Simulation summary

1. hexagonal TaN (No. 189), (10-10) slab, ε-phase structure, 18.0 Å slab, with a stepped cut in a cell of 2.91 × 10.40 Å, on one of the slab's two faces, for the Ta atom 0.42 Å below the outermost atom: r²SCAN (remark: r2SCAN probably overstates the clean faces' magnetism; may depend on the slab's thickness) Bader charge 2.38 e, shortest Ta-N distance 1.968 Å
2. cubic Al8SbAs7 (No. 216), substitutional F impurity at the Sb site, atomically ordered alloy: r²SCAN with HSE06 band edges (remark: such peaks were too low in GaN) emission peak if radiative (electron capture at charge +2) 0.55 eV
3. reaction Rh(CH2CHCHCH2)(Cp)* → Rh(cyclo[CCHCHCHCH])(CH2CHCHCH2)* + H* on Rh(100): optB88-vdW//rev-vdW-DF2 (remark: the same calculation in rev-vdW-DF2 missed its lab check; it probably has a faster way to split) energy of the transition state relative to the gas-phase reactant -3.31 eV
4. gas-phase proton-transfer reaction Sn(CH3)4 + HBr → Sn(CH3)3Br + CH4: ωB97M-V//ωB97X-D3(BJ) reaction enthalpy at 298 K -141.8 kJ/mol, Gibbs energy of reaction at 100 °C and 1 bar -142.3 kJ/mol, Gibbs energy of reaction at 200 °C and 1 bar -142.2 kJ/mol, Gibbs energy of reaction at 300 °C and 1 bar -141.8 kJ/mol, Gibbs energy of reaction at 400 °C and 1 bar -141.3 kJ/mol
5. indium gallium oxide (amorphous, 1 In per 2 Ga), O atom (bonded to 3 Ga; 3.24 Å from the defect) at an O vacancy with one H 2.3 Å away (charge -1; as H on metal; the missing O was bonded to 1 In and 3 Ga; the metals nearest to the vacant site are Ga at 1.6 Å, Ga at 1.7 Å, Ga at 2.3 Å, In at 2.7 Å and Ga at 3.3 Å): LAK on r²SCAN geometries (remark: such values missed their lab check; a learned potential made the glass; metals trap two of the electrons, and in HSE06 such forms are almost never as stable as charge +1) quadrupole coupling C_Q of ¹⁷O 6.58 MHz
6. Si2H6* dissociation to 2 SiH3* on Mo(321) pre-covered with 5.4 Si atoms/nm², 1.11 nm² of surface per periodic cell: harmonic transition-state theory on RPBE//rev-vdW-DF2 (remark: the barrier may be far too high, as the top wasn't joined to the reactant; no saddle, as the path falls straight to the products; further bonds break past the saddle) log10 of the reaction probability per collision from the gas (300 °C) 0.0
7. the aqueous cleavage of the Si-Ge bond of Si(OH)3-GeH3 (a cluster model of SiGe) by NH2O⁻, 3 further explicit waters, etchant at 1 mol/L, associative path: ωB97M-V/C-PCM//B3LYP-D4 (remark: this method missed its lab check; ωB97M-V's barriers for Ge and SiGe are far above those from measured etch rates) Gibbs energy barrier at 25 °C (largest rise from the reactants or any minimum reached first) 45.9 kJ/mol, log10 of the Eyring rate per bond in s⁻¹ (25 °C, 1 mol/L of etchant) 4.7
8. hexagonal La2O3 (No. 164), substitutional C impurity at the O site, M_tot = 2 μ_B at q = 0, M_tot = 1 μ_B at q = -1: r²SCAN (remark: the host also self-traps holes; from an extrapolated curve; such barriers missed their lab check, and real ones can be far lower) classical capture barrier from the configuration-coordinate curves (hole capture at charge -1) 0.97 eV
9. Si vacancy near the SiO2/Si0.5Ge0.5(001) interface (Si0.5Ge0.5 strained to Si), 0.6 Å from interface 1 in a-SiO2, coordinated by 1 Ge, 2 O and 1 Si: r²SCAN (remark: one site in one model; one charge is only metastable; its rebonding leaves an atom further out short of a bond; not converged with the cell's size; the same calculation in HSE06 missed its lab check) transition level above valence band of Si0.5Ge0.5 (0/-1) -0.17 eV
10. aqueous-phase silicon–nitrogen bond scission by two HF in silicon nitride modeled as the Si(NH2)F2-N(SiH3)2 cluster, associative mechanism, not the lowest pathway located, 3 additional explicit waters, preformed etchant complex at 1 mol/L: ωB97M-V/C-PCM//B3LYP-D4 (remark: this method missed its lab check; rough, as a constrained structure stands in for a saddle; ωB97M-V's Si-N barriers are far below those from measured etch rates) Gibbs energy barrier at 25 °C (largest rise from the reactants or any minimum reached first) 45.0 kJ/mol
11. monoclinic ZrO2 (P21/c), interstitial Zr, net spin 0 μB at charge +2 and 1 μB at charge +1: DD-r²SCAN (remark: a lower electronic state was found; the host also self-traps holes; such values missed their lab check) vertical emission energy if radiative (hole capture at charge +1) 3.62 eV, vertical photoionization energy (hole release from charge +2) 5.14 eV
12. amorphous GeSe2, reaction Ge-Se + HF → Ge-F + H-Se of one molecule with one Ge-Se bond, at one 2.41 Å bond picked as typical, with the attacked Ge bonded to 4 Se, and the leaving Se to 2 Ge at an angle of 103° to the bond: r²SCAN+rVV10 (remark: not checked against measurements; a learned potential made the glass; includes a lasting rearrangement of the glass) energy of the molecule beside the bond before it reacts (relative to the free gas and the empty glass) -0.30 eV
13. gaseous ZnCp2, name: bis(cyclopentadienyl)zinc: binary-encounter-Bethe (BEB) theory on Hartree-Fock orbitals with an ωB97M-V threshold (remark: this method missed its lab check) peak total electron-impact ionization cross section 24.4 Å²
14. additional Ar atom in a-Ru50Ta50, no ZPVE, mean of per-cell values: r²SCAN (remark: not checked against measurements; a site's energy may be too low, if the glass itself settled; a most stable site has a host atom moved to another place, and a lower one may have been missed; the chain of hops may not join up in DFT; for H in metallic glasses such barriers are mostly above the measured ones; a learned potential made the glass) activation energy of diffusion 2.74 eV
15. combined attack of H3PO4(aq) and H3O⁺(aq) that cleaves the Si–N bond in silicon nitride modeled as the cluster Si(NHSiH3)(OH)2-NHSiH3, associative reaction path, 1 M etchant as a preformed complex, 3 added explicit waters: ωB97M-V/SMD//B3LYP-D4 (remark: this method missed its lab check) Gibbs energy of the reactant complex relative to the separated reactants (25 °C) 21.0 kJ/mol, Gibbs energy of the first transition state relative to the separated reactants (Si-O forms, 25 °C) 24.8 kJ/mol, Gibbs energy of the first intermediate relative to the separated reactants (adduct, 25 °C) -2.0 kJ/mol, Gibbs energy of the second intermediate relative to the separated reactants (adduct, 25 °C) 2.1 kJ/mol, Gibbs energy of the second transition state relative to the separated reactants (Si-N breaks, 25 °C) 13.0 kJ/mol, Gibbs energy of the product complex relative to the separated reactants (25 °C) -45.5 kJ/mol
16. thermal ALD of ZrSi2 on Si-terminated ZrSi2(021) (axes c < a < b) from ZrCp2Cl2, then SiH3CH3, doses: 10 Pa for 2 s then 100 Pa for 10 s, with 5 s purges: a mean-field microkinetic model on r²SCAN+rVV10//rev-vdW-DF2 (worse than guessing on published processes) (remark: this model missed its lab check; the model has no sink for the precursor's carbon, so any that stays limits growth; no growth of ZrSi2, with solid SiC favoured; that may be false, as this functional puts deposition too far uphill) net Si growth per cycle (100 °C) 0.00 atoms/nm², net Zr growth per cycle (100 °C) 0.00 atoms/nm², net Si growth per cycle (200 °C) 0.00 atoms/nm², net Zr growth per cycle (200 °C) 0.00 atoms/nm², net Si growth per cycle (300 °C) 0.00 atoms/nm², net Zr growth per cycle (300 °C) 0.00 atoms/nm²
17. gaseous SbH2(OiPr), name: dihydrido(isopropoxo)antimony: binary-encounter-Bethe (BEB) theory on G0W0 levels//ωB97X-D3(BJ) (remark: not checked against measurements) electron-impact ionization rate coefficient (Maxwellian electrons, kT = 2 eV) 4.1e-16 m³/s, electron-impact ionization rate coefficient (Maxwellian electrons, kT = 3 eV) 3.4e-15 m³/s, electron-impact ionization rate coefficient (Maxwellian electrons, kT = 5 eV) 2.2e-14 m³/s, electron-impact ionization rate coefficient (Maxwellian electrons, kT = 10 eV) 1.1e-13 m³/s
18. a-SiO2 (4.1 OH/nm²), Si atom (in a molecule with no bond to the surface; bonded to 2 C and 2 Cl) of intact adsorbed SiMe2Cl2, 0.69 nm⁻² coverage: r²SCAN ΔSCF on r²SCAN+rVV10 geometries (remark: not checked against measurements; one small patch, and a learned potential made the glass; the surface is metastable, as it has a lower form) core-level Si 2p3/2 binding-energy shift (relative to Si bonded to 2 C and 2 Cl in gaseous SiMe2Cl2) -0.34 eV, initial-state part of the Si 2p3/2 shift (relative to Si bonded to 2 C and 2 Cl in gaseous SiMe2Cl2) 0.36 eV, final-state (screening) part of the Si 2p3/2 shift (relative to Si bonded to 2 C and 2 Cl in gaseous SiMe2Cl2) -0.70 eV
19. Si dangling bond back-bonded to two O and one Ge near the SiO2/Ge(001) interface, depth 1.1 Å from interface 2 into amorphous SiO2, E_F at VBM(Ge), relative to gas-phase H2 molecules: r²SCAN (remark: one site in one model; a nearby site is lower; a lower state of another sort isn't counted; not checked against measurements) formation energy from the H-passivated site (charge 0) 1.44 eV
20. reaction Ir(acac)(CO)2* → Ir(CO)2* + acac* on Ir(211) precovered with 1.6 acac per nm², 1.82 nm² cell, acac: acetylacetonate: harmonic transition-state theory on optB88-vdW//rev-vdW-DF2 (remark: the same calculation in rev-vdW-DF2 missed its lab check on clean surfaces' barriers; the layer rearranges into a higher form than its reference, and a lower one may exist; the layer has a lower arrangement that the search missed; the barrier may be too high, as the path starts above the reactants' lowest state; the search may have missed a lower arrangement of the layer; may be too fast, as any rise to the separated fragments isn't counted) log10 of the forward rate constant in s⁻¹ (200 °C) 8.0, log10 of the forward rate constant in s⁻¹ (300 °C) 8.7, log10 of the forward rate constant in s⁻¹ (400 °C) 9.3
21. rutile SnO2(110) fluorinated to a coverage of 9.3 F atoms/nm², reaction Sn* + 4 F* + 4 C2H6(g) → Sn vacancy + Sn(C2H5)4(g) + 4 HF(g) at a top Sn atom (originally bonded to 5 O and 1 F), simulation cell with a 1.29 nm² cross-section parallel to the surface: RPBE//r²SCAN+rVV10 (remark: r2SCAN+rVV10 missed its lab check on which materials etch; sensitive to the slab's thickness) overall reaction energy per atom removed 6.23 eV
22. gallium zinc oxide (amorphous, 5 Ga per 1 Zn), O atom (bonded to 2 Ga and 1 Zn; 3.04 Å from the defect) at interstitial H (charge -1; as a hydroxyl; nearest metals Zn at 2.3 Å, Ga at 2.3 Å, Ga at 2.4 Å, Ga at 2.7 Å and Ga at 3.0 Å): r²SCAN (remark: not checked against measurements; a learned potential made the glass; metals trap two of the electrons; includes a lasting rearrangement of the glass; without the cell's charged background, about 0.2 eV higher per unit of positive charge; with the core hole its sign may differ) initial-state O 1s binding-energy shift (relative to its element's mean in the defect-free film) -0.13 eV, initial-state O 1s binding-energy shift (relative to the same atom without the defect) -0.10 eV
23. surface step Ni(PF3)(ads) → Ni(ads) + PF3(ads) on NiAl(100) with Al termination: optB88-vdW//rev-vdW-DF2 (remark: the same calculation in rev-vdW-DF2 missed its lab check; only an estimate, as no saddle converged) activation barrier from the adsorbed reactant 1.13 eV
24. sixth transition state in the aqueous cleavage of the Si-N bond of Si(NH2)2(OH)-NHSiH3 (a cluster model of silicon nitride) by HF, 6 further explicit waters, etchant at 1 mol/L, associative path; at this point: H transfer: ωB97M-V/SMD//B3LYP-D4 Si-N Wiberg bond order (bond to the leaving group) 0.42, intrinsic atomic orbital charge on the central Si 1.79 e, intrinsic atomic orbital charge on the leaving N -0.93 e
25. nickel at the coincidence-lattice interface of iridium (111) with the tantalum-terminated (0001) face of WC-type TaN, one impurity atom per 1.02 nm², near-coincidence match of 16:13 surface cells, in-plane rotation 13.9°, misfit accommodated by straining TaN 2.7% and 2.7%: GGA-PBEsol (remark: the same calculation in r2SCAN missed its lab check; an idealized interface, with no sites tried inside the TaN; the conductor would break within itself first) Rice-Wang change in the work of separation per solute atom (negative if embrittling) (solute on the TaN fracture surface) -0.06 eV
26. Cl dopant at the O site of amorphous In-Ga-O with cation ratio In:Ga = 1:5, on a host O site, original nearest neighbours Ga (1.87 Å), Ga (1.89 Å) and In (2.13 Å): HISS (remark: a learned potential made the glass; not checked against measurements; one site in one model; includes a lasting rearrangement of the glass) Fermi level, counted upwards from the conduction band minimum, at which the ion takes two electrons and parts into a neutral O vacancy and a distant ion (charge +1) 0.03 eV
27. reaction Co(iPr-dad)2* → Co(iPr-dad)* + iPr-dad* on Co/Si-terminated CoSi(100) precovered with 2.6 CH3 per nm², 1.56 nm² cell, iPr-dad: 1,4-diisopropyl-1,4-diazabutadiene: harmonic transition-state theory on RPBE//rev-vdW-DF2 (remark: the program warned about an electronic state; no saddle, and the path may rise further; may be too fast, as any rise to the separated fragments isn't counted; the reactant is unbound in this method, so this means little) log10 of the forward rate constant in s⁻¹ (200 °C) -10.2, log10 of the forward rate constant in s⁻¹ (300 °C) -6.4, log10 of the forward rate constant in s⁻¹ (400 °C) -3.7
28. the first intermediate in the aqueous cleavage of the Si-O bond of SiF3-OGa(OH)2(H2O) (a cluster model of a silicate of Ga) by HF, 3 further explicit waters, etchant at 1 mol/L, associative path; at this point: adduct: B3LYP-D4/C-PCM Si-O distance (bond to the leaving group) 1.613 Å
29. VAl3 (I4/mmm), cleavage on the (101) plane, D022 structure, cut between atomic planes 0.85 Å apart, with Al outermost on both sides: r²SCAN (remark: r2SCAN probably overstates the clean faces' magnetism) rigid separation energy (at a rigid opening of 1.4 Å) 2.915 J/m², rigid separation energy (at a rigid opening of 1.9 Å) 3.484 J/m², rigid separation energy (at a rigid opening of 2.6 Å) 3.894 J/m², rigid separation energy (at a rigid opening of 3.6 Å) 4.157 J/m², rigid separation energy (rigidly separated, far apart) 4.285 J/m²
30. cubic TiRu (No. 221), Ta diffusing by the vacancy mechanism, Ti-site substitutional–vacancy pair, vacancy also on the Ti site: r²SCAN (remark: this method missed its lab check) activation energy of diffusion at a fixed vacancy concentration 3.24 eV
31. V_O near the Al2SiO5/GaN(0001) interface, 0.8 Å inside the amorphous Al2SiO5 from interface 1, where it meets the Ga face (0001) of GaN, site with bonds to 2 Al and 1 Ga: TASK (remark: one site in one model; the same calculation in HSE06 missed its lab check) transition level above valence band of GaN (+1/0) 2.22 eV
32. wurtzite-type GaN with zinc substituted on 8.33% and germanium on 8.33% of the cation sites, unstressed, one Ga40Zn4Ge4N48 SQS, uniform polarity inversion across the flat-layer hexagonal state: r²SCAN+rVV10 (remark: not checked against measurements) switching barrier 455.0 meV per formula unit, energy of the reversed state relative to the start, with the dopants left in place 0.9 meV per formula unit, spontaneous polarization (half the charge switched along c) 134.2 μC/cm²